orthorhombic NiPtSi₂ [Pmn2₁] was studied in PBE, where its unit-cell edge length a equals 3.520 Å, its b lattice parameter equals 5.398 Å, its unit-cell parameter c equals 5.832 Å, its D_calc equals 9.288 g/cm^3, its mean nearest-neighbour distance equals 2.365 Å and its closest atom–atom distance equals 2.360 Å.

monoclinic CoNi₂Pd [C2/m] was studied in PBE, where its closest atom–atom distance equals 2.484 Å.

Within RPBE, a neutral V_Ti center in orthorhombic TiSi (titanium monosilicide) [Cmmm] (32-site supercell) is found to have an average DOS within approximately ±0.4 eV of the Fermi level of 0.683 states/eV per atom.

An O_N center (next to 3 Nb and 3 V) in trigonal N₃NbTaV [P3m1] (doped with 8.33% oxygen) was studied in PBE, where its average DOS within approximately ±0.4 eV of the Fermi level equals 0.159 states/eV per atom.

Within PBEsol, a (110) slab of tetragonal ordered RbBr₀.₅I₀.₅ [P4/mmm] (7.1 Å thick) is found to have an electron affinity χ of 1.65 eV.

A Se_Cl center in tetragonal YOCl (yttrium oxychloride) [P4/nmm] (biaxial ε_∥ = -1.5% on (001), doping level 1/8) was studied in revTPSS (remark: doubtful: it includes the strain energy of another functional's geometry), where its substitutional energy equals 2.87 eV.

Within PBEsol, a (001) slab of orthorhombic AuCuSn₂ [Pnnm] (6.5 Å thick) (remark: doubtful: it includes the strain energy of another functional's geometry) is found to have a surface energy σ of 0.93 J/m2.

A Sb_Si center (site 2 of 2) in monoclinic TiSiO₄ (titanium orthosilicate) [P2] (1-in-6 replacement) was studied in PBEsol, where its net μ_spin per cell equals 1 μB and its maximum local spin moment equals 0.214 μB.

S substituting for Se in PdTeSe [P3m1] (1 in 9) was studied in r2SCAN, where its average DOS within approximately ±0.4 eV of the Fermi level equals 0.403 states/eV per atom.

Within r2SCAN, a neutral V_N center (site 4 of 6) in trigonal ordered Sc₀.₅In₀.₅N [P3m1] (36-site supercell) is found to have an average outward movement of the atoms coordinating the defect site of 0.096 Å and a largest atomic shift in the host crystal of 0.100 Å.

The (010) surface of IrCuGe2 [Pnnm] (6.6 Å film) was studied in PW91, where its calculated energy band gap equals 0.00 eV.

A neutral V_Zr center (site 1 of 2) in orthorhombic ordered Zr₁.₅Ti₀.₅N [Amm2] (24-atom simulation cell, with respect to the elemental phases) was studied in RPBE (remark: doubtful: it includes the strain energy of another functional's geometry), where its energy of formation equals 3.17 eV.